At the PBE level, Mn2CoNiSb2 in R3m (+1.6% biaxial strain in the (11-20) plane) (remark: doubtful: the average over energy may be far from the value at the Fermi level itself, and can even change the other way) shows a density of electronic states g(E) within roughly 0.2 eV on either side of the Fermi level of 0.422 states/eV per atom and an electron spin polarization in an energy window around EF of 75.96 %.